Simulation summary

Q: What does HSE06 give for the (001) surface of Rb2SrSnTe4 (space group I-42m) (19.9 Å film)?
A: The surface energy is 0.43 J/m2.

Task: estimate the LDA result for the (110) AuLaSn surface (space group F4̄3m) (t_film = 4.9 Å) (remark: doubtful: it includes the strain energy of another functional's geometry).
Answer: surface energy 1.14 J/m2

Q: What does HSE06 give for the (101) surface of Rh5Zn (space group P4/mmm) (5.2 Å film) (remark: doubtful: it includes the strain energy of another functional's geometry)?
A: The surface energy is 2.31 J/m2.

Task: estimate the r²SCAN+SOC result for the (110) Ag₂Ba₂Ca₃ surface (space group C2/m) (t_film = 12.6 Å) (remark: doubtful: it includes the strain energy of another functional's geometry).
Answer: surface energy 0.52 J/m2

Q: What does LAK give for the (110) Br₂Cl₂CuRb₂ surface (space group Cmce) (t_film = 9.8 Å) (remark: doubtful: it includes the strain energy of another functional's geometry)?
A: The surface energy is 0.23 J/m2.

Task: estimate the PET-OMat-S (machine-learned potential) result for the (112̄0) AsN₂SZr₄ surface (space group P6̄m2) (t_film = 8.4 Å).
Answer: surface energy 1.57 J/m2

Task: estimate the r2SCAN result for the (110) Ca₂O₈Ru₃ surface (space group C2/m) (t_film = 5.0 Å).
Answer: surface energy 1.08 J/m2

Task: estimate the r²SCAN+rVV10 result for the (010) FeO₆Ta₂ surface (space group C2/m) (t_film = 7.5 Å) (remark: doubtful: it includes the strain energy of another functional's geometry).
Answer: surface energy 1.20 J/m2

Task: estimate the LDA result for the (110) PtTa surface (space group P4/nmm) (t_film = 7.1 Å) (remark: doubtful: it includes the strain energy of another functional's geometry).
Answer: surface energy 2.55 J/m2

Task: estimate the r2SCAN result for the (100) CaCs₂I₄ surface (space group I4/mmm) (t_film = 15.1 Å).
Answer: surface energy 0.13 J/m2

Q: What does r2SCAN give for the (010) surface of In2PSb (space group P21/m) (11.0 Å film)?
A: The surface energy is 0.40 J/m2.

Q: What does HISS give for the (100) PdRh₂Si₂ surface (space group P4/mbm) (t_film = 13.8 Å) (remark: doubtful: it includes the strain energy of another functional's geometry)?
A: The surface energy is 2.31 J/m2.

Task: estimate the r2SCAN result for the (110) AuMn₂Zr₃ surface (space group P4/mmm) (t_film = 6.7 Å) (remark: doubtful).
Answer: surface energy 1.24 J/m2

Task: estimate the PBEsol result for the (001) AuHf₂Pt surface (space group P2₁/m) (t_film = 12.6 Å).
Answer: surface energy 1.80 J/m2

Task: estimate the HSE06 result for the (101) surface of PtSi (space group I4/mcm) (8.0 Å film) (remark: doubtful: it includes the strain energy of another functional's geometry).
Answer: surface energy 1.59 J/m2

Task: estimate the EAM (force field) result for the (010) Al₂Cu₂Ni surface (space group Cm) (t_film = 5.3 Å).
Answer: surface energy 1.42 J/m2

Task: estimate the MACE-MPA-0 (machine-learned potential) result for the (101) Pd₅Sc₄Y surface (space group P4/mmm) (t_film = 9.8 Å).
Answer: surface energy 1.34 J/m2

Q: What does r²SCAN+SOC give for the (010) ordered Hg₀.₅Zn₀.₅S surface (space group Pna2₁) (t_film = 4.0 Å) (remark: doubtful: it includes the strain energy of another functional's geometry)?
A: The surface energy is 0.28 J/m2.

Task: estimate the LDA result for the (111) L12 Pb₃U surface (t_film = 10.9 Å) (remark: not the ground state; doubtful: it includes the strain energy of another functional's geometry).
Answer: surface energy 0.73 J/m2

Task: estimate the LDA result for the (311) fluorite-type PtSn₂ surface (t_film = 7.8 Å) (remark: doubtful: it includes the strain energy of another functional's geometry).
Answer: surface energy 1.06 J/m2

Q: What does PBEsol give for the (001) ScSi surface (space group Pnma) (t_film = 5.3 Å)?
A: The surface energy is 1.92 J/m2.

Q: What does r2SCAN give for the (001) PPdS surface (space group P2₁3) (t_film = 5.8 Å) (remark: doubtful: it includes the strain energy of another functional's geometry)?
A: The surface energy is 0.45 J/m2.

Q: What does PBEsol give for the (110) surface of RuNi2Cu (space group P4/mmm) (7.3 Å film)?
A: The surface energy is 2.67 J/m2.

Q: What does PET-OMat-S (machine-learned potential) give for the (001) surface of VIr2 (space group I41/amd) (5.8 Å film)?
A: The surface energy is 3.20 J/m2.